Within r2SCAN shifted to the HSE06 gap, PmScNpO6 (space group P-31c, No. 163) (remark: 4f levels left out) is found to have a photon energy hν at the 1 per micron onset of direct absorption of 3.97 eV, a theoretical absorption edge offset above E_g of 0.08 eV, a photon energy hν at the 10 per micron onset of direct absorption of 4.90 eV, an α_dir(589 nm) of 0.00 per μm and a photovoltaic efficiency limit of a 0.5 μm film from direct optical transitions of 0.0 %.